C6H4CuN4O2 [#19] by r²SCAN+rVV10 -> saturation magnetization 0.064 T
Cu3Pd4Fe [#12] by r2SCAN -> saturation magnetization 0.43 T, spin polarization of the density of states at the Fermi level -35 %